Calculated properties

reaction of adsorbed N2H4 with adsorbed I to give adsorbed NH2NH and adsorbed HI on Mo(110) pre-covered with 5.3 I atoms per nm², supercell area of 1.12 nm²
functional: RPBE//rev-vdW-DF2
remark: not checked against measurements; the layer rearranges into a higher form than its reference, and a lower one may exist
reaction energy with each species adsorbed separately: 0.76 eV

cubic diamond (carbon), I on a lattice site, charge state +2, 1 unpaired electron, free-carrier scattering neglected, defect concentration 1 × 10²⁰ cm⁻³
functional: r2SCAN + T-matrix and Boltzmann transport
remark: this method missed its lab check on dopants that give free carriers; leaves out scattering by the defect's spin or reorientation
mean phonon-defect scattering rate at 4 THz (force-constant perturbation only): 5.0 ns⁻¹
mean phonon-defect scattering rate at 6 THz (force-constant perturbation only): 56 ns⁻¹
mean phonon-defect scattering rate at 8 THz (force-constant perturbation only): 420 ns⁻¹
mean phonon-defect scattering rate at 12 THz (force-constant perturbation only): 150 ns⁻¹
mean phonon-defect scattering rate at 16 THz (force-constant perturbation only): 150 ns⁻¹
mean phonon-defect scattering rate at 24 THz (force-constant perturbation only): 120 ns⁻¹

CH3NH adsorbed on Al/Cu-terminated θ-CuAl2(101)
functional: RPBE//rev-vdW-DF2
remark: the same calculation in rev-vdW-DF2 missed its lab check
formation energy relative to CH4(g), NH3(g) and H2(g): 0.62 eV

amorphous GaZnO_x (Ga/Zn = 2/1), Zn atom (bonded to 4 O; 3.09 Å from the defect) at interstitial H (charge +1; as a hydroxyl; nearest metals Ga at 2.3 Å, Zn at 2.6 Å, Zn at 2.6 Å, Ga at 3.1 Å and Zn at 3.1 Å)
functional: DFT (r2SCAN)
remark: such values missed their lab check; a learned potential made the glass
⁶⁷Zn C_Q: -23.4 MHz
EFG tensor asymmetry: 0.50

baddeleyite (zirconium dioxide), N–N defect pair (N_{O}–N_{O}), charge -1, spin 1/2, on the O site with 4 Zr at a mean 2.21 Å and the O site with 4 Zr at a mean 2.21 Å, about Ci symmetry, nucleus: Zr with 5 O at 2.07 to 2.30 Å and 2 N at 2.12 to 2.26 Å, 2.12 Å from the atom with the most spin, mean of 2 alike
functional: hybrid DFT (HSE06)
remark: this charge is never the stable one; the sign means little, as η is near 1
quadrupole interaction constant eQV_zz/h for zirconium-91: 31.0 MHz
asymmetry parameter of the electric-field-gradient (EFG) tensor: 0.95

(101) face of alpha-cristobalite SiO2 carrying 4.9 hydroxyls per square nanometre as single silanols, C atom (in a molecule with no bond to the surface; bonded to H, 2 C and Mo; one of 12 alike) of intact adsorbed Mo(C6H6)2, surface coverage 0.61 nm⁻²
functional: r2SCAN ΔSCF on r2SCAN+rVV10 geometries
remark: not checked against measurements
core-level C 1s binding-energy shift (relative to C bonded to H, 2 C and Mo in gaseous Mo(C6H6)2): 0.09 eV
initial-state part of the C 1s shift (relative to C bonded to H, 2 C and Mo in gaseous Mo(C6H6)2): 0.64 eV
final-state (screening) part of the C 1s shift (relative to C bonded to H, 2 C and Mo in gaseous Mo(C6H6)2): -0.55 eV

YAG (YAG) [Ia-3d], substitutional Be on the Al site, Wyckoff position 24d, 4 O neighbors, mean distance 1.77 Å, chemical potentials referenced to the elemental phases (Δμi = 0)
functional: rev-vdW-DF2 with HSE06 band edges
remark: not checked against measurements
ΔHf (EF = E_VBM + Eg/2): 1.96 eV
defect charge state q (EF at midgap): -1 e

amorphous InZnO_x (In/Zn = 2/1), In atom (bonded to 5 O; 2.50 Å from the defect) at an O vacancy holding one H (charge +1; as H on metal; the missing O was bonded to 3 In; nearest metals In at 2.1 Å, In at 2.2 Å, In at 2.5 Å, Zn at 3.1 Å and Zn at 3.1 Å)
functional: DFT (r2SCAN)
remark: not checked against measurements; a learned potential made the glass; without the cell's charged background, about 0.2 eV higher per unit of positive charge; with the core hole its sign may differ
initial-state contribution to the In 1s binding energy shift from the average over In atoms in the defect-free film: 0.36 eV
initial-state chemical shift of the In 1s XPS binding energy from the same atom's defect-free value: 0.21 eV

the reaction SiH3N(CH3)2* → N(CH3)2* + SiH3* on Co/Si-terminated CoSi(100) precovered with 2.6 acac per nm², 1.56 nm² cell, acac: acetylacetonate
functional: harmonic transition-state theory on optB88-vdW//rev-vdW-DF2
remark: the same calculation in rev-vdW-DF2 missed its lab check on clean surfaces' barriers; only an estimate, as no saddle converged; may be too fast, as any rise to the separated fragments isn't counted
log₁₀ of the reaction probability per gas-surface collision at 300 °C, without blocking by the layer: -14.2

hexagonal La2O3 [P-3m1], Al on La's site next to Al on La's site, charge 0, Ci but nearly C2h symmetry, local vibrational mode: the highest of 7
functional: DFT (r2SCAN)
remark: its lab check passed, but had no case like this
harmonic frequency: 730 cm-1

beta-silicon nitride [P6_3/m], substitutional Pd on the Si site, charge 0, spin 1, about C1 symmetry, nucleus: Si with 4 N at 1.69 to 1.74 Å, 3.1 Å from the atom with the most spin
functional: r2SCAN on HSE06 geometries
remark: the ground state is unsure
Voronoi atomic spin population ρ: 0.007 electrons

Ga3AlP4 [P-43m], substitutional Pb on the Ga site, ordered alloy
functional: r2SCAN with HSE06 band edges
remark: such peaks were too low in GaN; this method missed its lab check on levels
emission maximum assuming radiative hole capture by a center of charge 0: 1.40 eV